Computed values

1. AuScO2 in P6_3/mmc, -1% biaxial strain in the (0001) plane: LAK electron band mass 0.63 m_e
2. V2Rb2Br3Cl3 in Pm: HSE03 (remark: not the ground state) electron band mass 0.90 m_e
3. BiAgNa2 in Cmcm: HSE electron band mass 0.16 m_e
4. Cd3ZnSTe3 in Amm2: HISS electron band mass 0.15 m_e